At the r2SCAN level, SrInAlF6 (P312) shows an E(VB) − E(VB−1) of 2.41 eV.
At the r2SCAN + SOC level, cubic HfMnFeAl (F-43m) shows a total spin magnetisation (μ₀M_spin) of 0.79 T.